Compound	Space group	Case	Method	Remark	Result
cubic scandium oxide	Ia-3, No. 206	Mg–Mg defect pair (Mg_Sc–Mg_Sc), charge state 0, Sc site with 6 O neighbours at 2.08–2.16 Å and Sc site with 6 O neighbours at 2.12 Å	DFT (r2SCAN)	such values missed their lab check	initial-state shift in O 1s core-electron binding energy (ΔCEBE) from its perfect-crystal value, for a single atom 1.0 Å from the defect center 2.13 eV; initial-state shift in O 1s core-electron binding energy (ΔCEBE) from its perfect-crystal value, for a single atom 1.9 Å from the defect center 2.31 eV; mean initial-state O 1s binding energy shift of 2 atoms at 2.5 Å from the defect centre, relative to the pristine crystal -0.40 eV; initial-state O 1s BE shift vs. pristine bulk (one atom at 2.8 Å from the defect center, lower-valued of 2 distinct environments there) -0.19 eV; O 1s BE shift vs. defect-free bulk in the initial-state approximation (single atom 2.8 Å from the defect centre, higher-valued of 2 environments at this distance) -0.13 eV; initial-state shift in O 1s core-electron binding energy (ΔCEBE) from its perfect-crystal value, for a single atom 2.9 Å from the defect center -0.34 eV
α-alumina	-	Zn–Cu defect pair (Zn_Al–Cu_i), in the q = 0 charge state	DFT (r2SCAN)	such values missed their lab check	mean initial-state O 1s binding energy shift of 3 atoms at 1.7 Å from the defect centre, relative to the pristine crystal -0.25 eV; mean initial-state O 1s binding energy shift of 3 atoms at 2.3 Å from the defect centre, relative to the pristine crystal 0.30 eV; mean initial-state O 1s binding energy shift of 3 atoms at 3.4 Å from the defect centre, relative to the pristine crystal -0.19 eV; mean initial-state O 1s binding energy shift of 3 atoms at 4.1 Å from the defect centre, relative to the pristine crystal 0.42 eV
α-quartz SiO2	P3221	Hf on Si's site next to S on O's site, charge 0	DFT (r2SCAN)	such values missed their lab check	mean initial-state O 1s binding energy shift of 2 atoms at 2.4 Å from the defect centre, relative to the pristine crystal -0.34 eV; initial-state shift in O 1s core-electron binding energy (ΔCEBE) from its perfect-crystal value, for a single atom 2.7 Å from the defect center -0.28 eV; initial-state shift in Si 2p core-electron binding energy (ΔCEBE) from its perfect-crystal value, for a single atom 2.7 Å from the defect center -0.14 eV; initial-state shift in O 1s core-electron binding energy (ΔCEBE) from its perfect-crystal value, for a single atom 3.2 Å from the defect center 0.00 eV; initial-state shift in O 1s core-electron binding energy (ΔCEBE) from its perfect-crystal value, for a single atom 3.3 Å from the defect center -0.03 eV; initial-state shift in Si 2p core-electron binding energy (ΔCEBE) from its perfect-crystal value, for a single atom 3.3 Å from the defect center -0.24 eV
m-zirconia	-	Al–Ge defect pair (Al_Zr–Ge_Zr), in the q = -3 charge state	DFT (r2SCAN)	such values missed their lab check	initial-state shift in O 1s core-electron binding energy (ΔCEBE) from its perfect-crystal value, for a single atom 0.8 Å from the defect center -0.74 eV; initial-state shift in O 1s core-electron binding energy (ΔCEBE) from its perfect-crystal value, for a single atom 2.1 Å from the defect center -0.62 eV; initial-state shift in O 1s core-electron binding energy (ΔCEBE) from its perfect-crystal value, for a single atom 2.4 Å from the defect center -0.70 eV; initial-state shift in O 1s core-electron binding energy (ΔCEBE) from its perfect-crystal value, for a single atom 2.8 Å from the defect center -0.93 eV; initial-state O 1s BE shift vs. pristine bulk (one atom at 3.0 Å from the defect center, lower-valued of 2 distinct environments there) -0.72 eV; O 1s BE shift vs. defect-free bulk in the initial-state approximation (single atom 3.0 Å from the defect centre, higher-valued of 2 environments at this distance) -0.49 eV
rhombohedral lanthanum aluminate	R-3c, No. 167	N–vacancy defect pair (N_O–v_Al), in the q = +2 charge state	DFT (r2SCAN)	such values missed their lab check	mean initial-state O 1s binding energy shift of 2 atoms at 1.7 Å from the defect centre, relative to the pristine crystal 4.11 eV; initial-state shift in O 1s core-electron binding energy (ΔCEBE) from its perfect-crystal value, for a single atom 2.5 Å from the defect center -0.42 eV; initial-state shift in O 1s core-electron binding energy (ΔCEBE) from its perfect-crystal value, for a single atom 2.6 Å from the defect center -0.48 eV; mean initial-state O 1s binding energy shift of 2 atoms at 2.8 Å from the defect centre, relative to the pristine crystal 0.49 eV; mean initial-state O 1s binding energy shift of 2 atoms at 3.1 Å from the defect centre, relative to the pristine crystal 0.56 eV; initial-state shift in O 1s core-electron binding energy (ΔCEBE) from its perfect-crystal value, for a single atom 3.3 Å from the defect center -0.42 eV
zircon (ZrSiO4)	-	La–P defect pair (La_Zr–P_Si), in the q = -2 charge state	DFT (r2SCAN)	such values missed their lab check	initial-state O 1s BE shift vs. pristine bulk (one atom at 3.1 Å from the defect center, lower-valued of 2 distinct environments there) -0.79 eV; O 1s BE shift vs. defect-free bulk in the initial-state approximation (single atom 3.1 Å from the defect centre, higher-valued of 2 environments at this distance) -0.62 eV; initial-state shift in O 1s core-electron binding energy (ΔCEBE) from its perfect-crystal value, for a single atom 3.2 Å from the defect center -0.88 eV; initial-state shift in O 1s core-electron binding energy (ΔCEBE) from its perfect-crystal value, for a single atom 3.7 Å from the defect center -0.88 eV; initial-state shift in O 1s core-electron binding energy (ΔCEBE) from its perfect-crystal value, for a single atom 3.9 Å from the defect center -0.67 eV; initial-state ΔEB(O 1s) w.r.t. perfect crystal (avg. of 2 atoms at r = 4.6 Å from defect center, lower-valued of 2 site types at this r) -0.85 eV
beta-Ga2O3	C2/m	Be on Ga's site next to C on O's site, charge +3, on the Ga site with 6 O at 1.94 to 2.07 Å and the O site with 4 Ga at 1.87 to 2.07 Å	DFT (r2SCAN)	such values missed their lab check	initial-state shift in O 1s core-electron binding energy (ΔCEBE) from its perfect-crystal value, for a single atom 4.0 Å from the defect center 1.02 eV
HfZrO4	Pc	Al on Hf's site next to Y on Zr's site, polar orthorhombic phase, Hf and Zr in alternate (001) planes, charge -2	DFT (r2SCAN)	such values missed their lab check	O 1s EB(defective) − EB(pristine), initial state only, single atom, 3rd highest value of 3 kinds of site at 3.1 Å from the defect centre -0.79 eV; O 1s BE shift vs. defect-free bulk in the initial-state approximation (single atom 3.1 Å from the defect centre, 2nd highest in value of 3 environments at this distance) -0.52 eV; oxygen 1s initial-state core-level shift (CLS) in binding energy with respect to the pristine crystal, for the one atom with the highest value among 3 inequivalent types 3.1 Å from the center of the defect -0.37 eV; initial-state shift in O 1s core-electron binding energy (ΔCEBE) from its perfect-crystal value, for a single atom 3.4 Å from the defect center -0.48 eV; initial-state shift in O 1s core-electron binding energy (ΔCEBE) from its perfect-crystal value, for a single atom 3.8 Å from the defect center -0.34 eV; initial-state shift in O 1s core-electron binding energy (ΔCEBE) from its perfect-crystal value, for a single atom 3.9 Å from the defect center -0.42 eV
B1 magnesium oxide	-	N–Ti defect pair (N_O–Ti_Mg), in the q = +1 charge state	DFT (r2SCAN)	such values missed their lab check	mean initial-state O 1s binding energy shift of 4 atoms at 2.3 Å from the defect centre, relative to the pristine crystal 1.15 eV; initial-state ΔEB(O 1s) w.r.t. perfect crystal (avg. of 4 atoms at r = 3.2 Å from defect center, lower-valued of 2 site types at this r) 0.33 eV; O 1s BE shift vs. defect-free bulk in the initial-state approximation (single atom 3.2 Å from the defect centre, higher-valued of 2 environments at this distance) 0.55 eV
rutile (titanium dioxide)	-	Al–Mg defect pair (Al_Ti–Mg_Ti), in the q = -3 charge state	DFT (r2SCAN)	such values missed their lab check	mean initial-state O 1s binding energy shift of 2 atoms at 1.3 Å from the defect centre, relative to the pristine crystal -0.63 eV; mean initial-state O 1s binding energy shift of 2 atoms at 2.4 Å from the defect centre, relative to the pristine crystal -0.11 eV; mean initial-state O 1s binding energy shift of 2 atoms at 2.5 Å from the defect centre, relative to the pristine crystal -0.15 eV; mean initial-state O 1s binding energy shift of 2 atoms at 3.2 Å from the defect centre, relative to the pristine crystal -0.24 eV; mean initial-state O 1s binding energy shift of 2 atoms at 3.3 Å from the defect centre, relative to the pristine crystal -0.32 eV
tetragonal strontium titanate	-	Al–Mg defect pair (Al_Ti–Mg_Ti), in the q = -1 charge state	DFT (r2SCAN)	such values missed their lab check	O 1s BE shift vs. defect-free bulk in the initial-state approximation (single atom 2.8 Å from the defect centre, 2nd highest in value of 3 environments at this distance) -0.30 eV; oxygen 1s initial-state core-level shift (CLS) in binding energy with respect to the pristine crystal, for the one atom with the highest value among 3 inequivalent types 2.8 Å from the center of the defect -0.17 eV; initial-state shift in O 1s core-electron binding energy (ΔCEBE) from its perfect-crystal value, for a single atom 3.0 Å from the defect center -0.34 eV; initial-state shift in O 1s core-electron binding energy (ΔCEBE) from its perfect-crystal value, for a single atom 3.9 Å from the defect center -0.18 eV; initial-state shift in O 1s core-electron binding energy (ΔCEBE) from its perfect-crystal value, for a single atom 4.1 Å from the defect center -0.20 eV
bixbyite In2O3	Ia-3	C on O's site next to Mo on In's site, charge +3, on the In site with 6 O at 2.18 Å	DFT (r2SCAN)	such values missed their lab check	initial-state shift in O 1s core-electron binding energy (ΔCEBE) from its perfect-crystal value, for a single atom 2.1 Å from the defect center 3.24 eV; initial-state O 1s BE shift vs. pristine bulk (one atom at 2.4 Å from the defect center, lower-valued of 2 distinct environments there) 1.24 eV; O 1s BE shift vs. defect-free bulk in the initial-state approximation (single atom 2.4 Å from the defect centre, higher-valued of 2 environments at this distance) 1.46 eV; initial-state shift in O 1s core-electron binding energy (ΔCEBE) from its perfect-crystal value, for a single atom 2.5 Å from the defect center 1.28 eV; initial-state shift in O 1s core-electron binding energy (ΔCEBE) from its perfect-crystal value, for a single atom 2.6 Å from the defect center 1.18 eV; initial-state O 1s BE shift vs. pristine bulk (one atom at 3.3 Å from the defect center, lower-valued of 2 distinct environments there) 1.20 eV
monoclinic HfO2	P21/c	Lu on Hf's site next to Ta on Hf's site, charge 0	DFT (r2SCAN)	such values missed their lab check	initial-state shift in O 1s core-electron binding energy (ΔCEBE) from its perfect-crystal value, for a single atom 4.1 Å from the defect center -0.15 eV
hafnon (hafnium silicate)	-	B–P defect pair (B_Si–P_Si), in the q = 0 charge state	DFT (r2SCAN)	such values missed their lab check	initial-state shift in O 1s core-electron binding energy (ΔCEBE) from its perfect-crystal value, for a single atom 4.1 Å from the defect center -0.05 eV; initial-state shift in O 1s core-electron binding energy (ΔCEBE) from its perfect-crystal value, for a single atom 4.2 Å from the defect center 0.08 eV
wurtzite beryllium oxide	-	B–H defect pair (B_Be–H_i), in the q = -2 charge state	DFT (r2SCAN)	such values missed their lab check	initial-state shift in O 1s core-electron binding energy (ΔCEBE) from its perfect-crystal value, for a single atom 4.2 Å from the defect center -2.61 eV
α-SnO	P4/nmm	Na on Sn's site, charge -1	DFT (r2SCAN)	such values missed their lab check	mean initial-state O 1s binding energy shift of 4 atoms at 2.3 Å from the defect centre, relative to the pristine crystal -0.67 eV